- WAs2 in Cmc21, (010) surface, 11.7 Å film: DFT-HSE06 (remark: doubtful: it includes the strain energy of another functional's geometry) E_surf 1.2 J m⁻²
- Rh3MnTi4 in P4/mmm, tetragonal: DFT-PBEsol DOS near EF (about ±0.4 eV) 0.843 states/eV per atom
- In2Ag7Au3 in P3m1, trigonal, lead atom occupying a silver lattice site (site 1 of 7), on 1 of 28 sublattice sites: DFT-HSE06 (remark: doubtful: the cells may differ in a second way, such as a distortion that only some of them made, so their differences needn't come from the stated change) DOS near EF (about ±0.4 eV) 0.283 states/eV per atom
- Nb2HfC3 in P-3m1, trigonal, tantalum atom occupying a niobium lattice site, on 1 of 8 sublattice sites: r²SCAN+SOC ΔE_sub -0.1 eV
- Fe4GaAl3 in Pmmm, Ru substituting for Fe (next to 8 Al), 1 in 16: DFT-PBEsol ΔE_sub -0.5 eV
- Ir2HfSc in I4/mmm, tetragonal: HSEsol+SOC DOS near EF (about ±0.2 eV) 0.283 states/eV per atom, ⟨vF⟩ 7.122 10⁵ m/s
- In4Se3S in P2/m, sheet, 1 layer: r²SCAN+D3(BJ) formation enthalpy -0.6 eV per atom
- MgZn3Sn2O8 in C2/m, S substituting for O (next to 1 Mg, 2 Sn and 1 Zn), 1 in 16: BEEF-vdW calculated widest band gap in the vicinity of the Fermi level 1.383 eV, calculated E_gap (HOMO-LUMO) 1.383 eV
- Zn4HfSn3O12 in P-1: TASK calculated bandgap 3.5 eV
- Y4CNO2 in I4/mmm, tetragonal, neutral yttrium vacancy defect (next to 1 C, 1 N and 4 O), supercell of 32 atoms: DFT-PBEsol DOS near EF (about ±0.4 eV) 0.128 states/eV per atom
- GaIn2Sb3 in Imm2, orthorhombic, (010) facet, slab thickness = 6.8 Å: DFT-PBEsol work function Φ 4.5 eV
- Mo2STe3 in P-6m2, neutral Mo-on-Te antisite (site 3 of 3), 36-atom cell, from the pure elements: r²SCAN+rVV10 E_f 3.9 eV
- Ag5ZrSc4 in P4/mmm, tetragonal, (110) facet, slab thickness = 4.7 Å: DFT-HSE06 DOS near EF (about ±0.2 eV) 0.974 states/eV per atom
- LaCrS3 in Pnma, (010) surface, 3.8 Å film: DFT-HSE06 calculated bandgap 1.0 eV
- Ca3SrBa4 in P4/mmm, tetragonal, neutral interstitial strontium, supercell of 32 atoms: r²SCAN+D3(BJ) DOS near EF (about ±0.4 eV) 1.436 states/eV per atom
- Sn3ZnAg4Sr2 in C222, orthorhombic, lanthanum atom occupying a strontium lattice site, on 1 of 6 sublattice sites: DFT-r2SCAN DOS near EF (about ±0.4 eV) 0.430 states/eV per atom